## an O vacancy with added 2 H near the interface of amorphous Al2O3 on SnO(001), 2.7 Å into the SnO from interface 1
HSE06+D3(BJ) results
remark: one site in one model; shallow levels aren't counted; the passivant doesn't stay bonded at the defect; includes a wider rearrangement of the stack
stable charge from the valence band maximum to the conduction band minimum of SnO: 3 e